First-principles data

We ran r2SCAN+D3(BJ)-ATM on monoclinic SrPt2In2 (P21/m) and found that its density of electronic states g(E) within roughly 0.4 eV on either side of the Fermi level is 0.446 states/eV per atom.

When Mg substituting for Au in Au (Fm-3m) (1 in 27) is calculated with DFT-r2SCAN (remark: doubtful), the energy of substitution is -1.50 eV.

When tetragonal Au2Cu2Sn (P4/mbm) is calculated with SOGGA, the density of electronic states g(E) within roughly 0.4 eV on either side of the Fermi level is 0.271 states/eV per atom.

We ran DFT-r2SCAN on the (11-20) surface of trigonal ordered Sr0.25Ca0.75Cu (P3m1) (film 6.2 angstroms in thickness) and found that its γ_surf is 0.79 J/m².

When In5SnSe6 (P-1) (close pair) is calculated with DFT-r2SCAN (remark: doubtful), the E_int of the pair (< 0 for attraction) is -0.168 eV.

We ran HISS on the (10-10) surface of rhombohedral Au2AgZn (R-3m) (film 8.4 angstroms in thickness) and found that its computed VBM–CBM gap is 0.00 eV.

When trigonal LaYCu2Si2 (P-3m1) is calculated with AM05, the computed VBM–CBM gap is 0.00 eV.

When a neutral Ta-on-W antisite (site 3 of 3) in TaW3Mo2N6 (Cm) (36-atom cell, from the pure elements) is calculated with DFT-r2SCAN, the defect formation enthalpy ΔHf is -2.42 eV.

We ran DFT-r2SCAN on the (010) surface of monoclinic Sc5TiAs6 (C2/m) (film 11.4 angstroms in thickness) and found that its density of electronic states g(E) within roughly 0.2 eV on either side of the Fermi level is 0.313 states/eV per atom.

We ran DFT-PBEsol on the (001) surface of orthorhombic AgCu2Al (Pmmn) (film 14.0 angstroms in thickness) and found that its γ_surf is 1.20 J/m².

When monoclinic Pd2InF8 (C2/m) is calculated with mBEEF, the density of electronic states g(E) within roughly 0.4 eV on either side of the Fermi level is 0.225 states/eV per atom.

We ran DFT-HSE06 on the (010) surface of monoclinic V9Ir (C2/m) (film 4.2 angstroms in thickness) and found that its electron work function is 4.73 eV.

When tetragonal Ba2NiN2 (I4/mmm) is calculated with DFT-r2SCAN, the computed VBM–CBM gap is 0.59 eV.

We ran WC on TiRh2Pd (P4/mmm) and found that its density of electronic states g(E) within roughly 0.4 eV on either side of the Fermi level is 0.827 states/eV per atom.

When AlSiO3 (P-31m) is calculated with PBEsol+D3 (remark: doubtful: it includes the strain energy of another functional's geometry), the formation energy from the elements is -2.63 eV/atom.

When a neutral F interstitial in NaSnGaF6 (P312) (27-atom cell) is calculated with DD-RSH-CAM (remark: doubtful), the computed width of the largest electronic gap close to EF is 4.178 eV.

When Pd incorporated on the Rh sublattice in monoclinic LaRhSb2 (C2/m) (substituted fraction x = 1/8) is calculated with DFT-PBEsol, the density of electronic states g(E) within roughly 0.4 eV on either side of the Fermi level is 0.715 states/eV per atom.

In experiments on BaTiO3 (perovskite, P4mm), the band gap is 3.3 eV (approximate). When rhombohedral BaTiO3 (R3m) is calculated with DFT-HSE06, the computed width of the largest electronic gap close to EF is 3.796 eV and the computed ε(lowest unoccupied) − ε(highest occupied) is 3.796 eV.

We ran DFT (LDA) on the (100) surface of tetragonal Au3InSb2 (I4/mmm) (film 7.9 angstroms in thickness) (remark: doubtful: it includes the strain energy of another functional's geometry) and found that its γ_surf is 1.05 J/m².

We ran DFT-PBEsol on triclinic Ta6SbAs8P3 (P1) (closely spaced dopants) and found that its density of electronic states g(E) within roughly 0.4 eV on either side of the Fermi level is 0.157 states/eV per atom.

When Zn substituting for Ag in AgAl3As2Te2 (P-4m2) (1 in 4) is calculated with PET-OMat-S+D3(BJ) (machine-learned potential), the energy of substitution is 0.00 eV.

We ran r2SCAN+rVV10+SOC on a neutral Ge vacancy (5-fold site) in tetragonal La2Au4AgGe3 (P-4m2) (30 atoms per supercell) and found that its density of electronic states g(E) within roughly 0.4 eV on either side of the Fermi level is 0.428 states/eV per atom.

When Ga incorporated on the Cd sublattice in cadmium tin phosphide chalcopyrite (substituted fraction x = 1/8) is calculated with r2SCAN+SOC, the energy of substitution is 0.45 eV.

When tetragonal Hf2ZrNi (P4/mmm) is calculated with DFT-PBEsol, the formation energy from the elements is -0.23 eV/atom.